Calculated properties

transition-state theory on HSE06-D3(BJ)//r²SCAN+rVV10 gives the reaction O-H* + Hf(NMe2)4 → O-Hf(NMe2)3* + HNMe2 (Hf(NMe2)4 = tetrakis(dimethylamido)hafnium) at a full inhibitor layer of methoxytrimethylsilane (bound by SiMe3(OMe) + H* → SiC3H9* + CH4O; 2.5 per nm²), less one molecule per cell, on amorphous HfO2 with 6.7 OH per nm² (1.19 nm² cell, gas at 10 Pa) (remark: not checked against measurements; from a constrained structure, not a true saddle; one patch of a glass that a learned potential made; with estimated vibrations) a log10 of the net rate per site in s⁻¹ at 150 °C, ignoring competing reactions of 4.1, a log10 of the net rate per site in s⁻¹ at 250 °C, ignoring competing reactions of 4.1 and a log10 of the net rate per site in s⁻¹ at 350 °C, ignoring competing reactions of 3.6.
transition-state theory on HSE06-D3(BJ)//r²SCAN+rVV10 gives the reaction BuSH → SBu* + H* (by S-H scission, opening one of the surface's Si-O bonds; BuSH = butanethiol) on (101)-oriented α-cristobalite SiO2 capped with 4.9 Cl atoms per nm² of surface (surface cell area 1.63 nm², p = 10 Pa) (remark: r2SCAN+rVV10 missed its lab check on sticking probabilities; a lower path may exist; the product can fall back, so it assumes a further step that takes 1 s; with estimated vibrations) a log10 of the net rate per site in s⁻¹ at 150 °C, ignoring competing reactions of -25.7, a log10 of the net rate per site in s⁻¹ at 250 °C, ignoring competing reactions of -23.5, a log10 of the net rate per site in s⁻¹ at 350 °C, ignoring competing reactions of -22.0 and a log10 of the net rate per site in s⁻¹ at 450 °C, ignoring competing reactions of -21.0.
transition-state theory on optB88-vdW//r²SCAN+rVV10 gives the reaction [C6H15O3Si]* + Ru(tmm)(CO)3 → [C6H15O3Si]Ru(tmm)(CO)2* + CO (Ru(tmm)(CO)3 = tricarbonyl(trimethylenemethane)ruthenium) at a full inhibitor layer of trimethoxy(propyl)silane (bound by Si(nPr)(OMe)3 → SiC6H15O3* + ½ H2; 1.9 per nm²) on Ru(0001) (clean surface) (surface cell area 1.57 nm², p = 10 Pa) (remark: not checked against measurements; an unconfirmed saddle; the separated products may be too high; with estimated vibrations) a log10 of the net rate per site in s⁻¹ at 150 °C, ignoring competing reactions of -15.0, a log10 of the net rate per site in s⁻¹ at 250 °C, ignoring competing reactions of -12.4 and a log10 of the net rate per site in s⁻¹ at 350 °C, ignoring competing reactions of -10.6.
transition-state theory on r²SCAN+rVV10 predicts that the reaction MoOF4 → MoOF3* + F* at a full inhibitor layer of acetic acid (bound by AcOH + NH2* → C2H3O2* + NH3; 4.3 per nm²), less one molecule per cell, on amorphous Si3N4 with 4.3 NH2 and 4.3 NH per nm² (1.16 nm² cell, gas at 10 Pa) (remark: not checked against measurements; from a constrained structure, not a true saddle; its edge-sharing tetrahedra may be unusually reactive; one patch of a glass that a learned potential made; other bonds change too; the product can fall back, so it assumes a further step that takes 1 s; the slab has a lower form; the true top may be higher; with estimated vibrations) has a log10 of the net rate per site in s⁻¹ at 250 °C, ignoring competing reactions of 1.5, a log10 of the net rate per site in s⁻¹ at 400 °C, ignoring competing reactions of -1.4 and a log10 of the net rate per site in s⁻¹ at 550 °C, ignoring competing reactions of -3.5.